As measured, UPS (P4/nmm) has an ordered moment of 1.6 μB (ZrSiS type, for U). According to r2SCAN meta-GGA, UPS (P4/nmm) has a uranium site moment of 2.24 μ_B, a phosphorus site moment of -0.03 μ_B and a sulfur site moment of -0.04 μ_B.

According to r2SCAN+rVV10, ZnIn2Cl2F2 (C2/m) has a magnitude of the In quadrupole coupling constant of 107 MHz, a highest In NQR frequency of 17.8 MHz, an electric field gradient Vzz at Cl of -4.16 ×10²¹ V/m², a η of the EFG at Cl of 0.44, a magnitude of the Cl quadrupole coupling constant of 8.21 MHz and a highest Cl NQR frequency of 4.24 MHz.